Calculated properties

Compound, Symmetry, Functional, Plasma frequency [eV], Rms Fermi velocity [×10⁵ m/s], Resistivity times mean free path [×10⁻¹⁶ Ω m²], Lowest plasma frequency [eV], Highest plasma frequency [eV], Resistivity times mean free path along best axis [×10⁻¹⁶ Ω m²]
ordered ZnGa0.5Al1.5, P63/mmc, r²SCAN, 8.33, 11.9, 9.19, 8.13, 8.43, 8.59